Calculations on CuFe2O4 (copper ferrite) [No. 15] with r2SCAN+rVV10 yield a theoretical density of 5.50 g/cc, an E_hull (compound itself excluded from the hull) of 30 meV/atom and an energy of cohesion of 5.06 eV/atom. Measurements on CuFe2O4 (phase not stated) find a density of 5.42 g/cm³ (X-ray density).